1. tetragonal LaPd5Al2 [I4/mmm], neutral point defect V_La, 32-atom cell: r2SCAN+D3(BJ)-ATM+SOC density of electronic states g(E) within roughly 0.4 eV on either side of the Fermi level 0.330 states/eV per atom
2. Mg3La3IrPd2 [P-62m], (10-10) surface, 13.0 Å film: vdW-DF-C09 (remark: doubtful: it includes the strain energy of another functional's geometry) surface energy 1.33 J/m2
3. Y3Ag8, (001) film, about 11 Å thick ({210} on the underlying cubic axes), with Au for the outermost Ag: hybrid DFT (HSE06) work function φ 4.06 eV
4. monoclinic Sn4Ge2S3Te3 [Pm], point defect Sb_Te (next to 6 Sn), 1 in 6: DFT (r2SCAN) calculated HOMO-LUMO energy gap ΔEHL 0.000 eV
5. D024 TiPd3 [P6_3/mmc]: DFT (r2SCAN) density of electronic states g(E) within roughly 0.4 eV on either side of the Fermi level 0.454 states/eV per atom
6. trigonal RuCoCu2Al6 [P3m1]: DFT (PBEsol) volume 14.4 Å³ per atom
7. tetragonal Hf4MoWSi4 [P4/m]: DFT (PBEsol) longitudinal acoustic velocity (polycrystalline average) 5.592 km/s, transverse acoustic velocity vT in polycrystalline form 3.308 km/s, θD from elastic constants 430.4 K
8. Rh8Ni [I4/mmm], (001) surface, 7.5 Å film: DFT (PBEsol) work function φ 5.20 eV
9. tetragonal Sr4Zn [I4/m]: DFT (r2SCAN) a-axis lattice constant 10.45 angstrom, lattice parameter c 4.091 angstrom, calculated density 3.094 g/cm3, mean distance to the closest neighbouring atom 3.409 angstrom, minimum distance between any two atoms 3.409 angstrom
10. LiVF6 [C2/m], (100) surface, 11.3 Å film: DFT (PBEsol) E_vac − E_CBM 6.88 eV
11. Co7Ge [Pmm2], neutral Co vacancy (site 1 of 5), 32-atom cell: DFT (r2SCAN) average outward displacement of the defect's nearest neighbors -0.031 angstrom, displacement d_max of the most displaced host atom 0.048 angstrom
12. orthorhombic Zr3RhN(110) surface [Cmcm], 9.4 Å film: DFT (r2SCAN) density of electronic states g(E) within roughly 0.2 eV on either side of the Fermi level 0.813 states/eV per atom